Computed values

r2SCAN run on trigonal Ga₂Pt₂LaSr (space group P3̄m1) finished: L* value = 76, CIELAB a* (+ red, − green) = 0.00, yellowness (b*) = 14, metric chroma C*ab = 14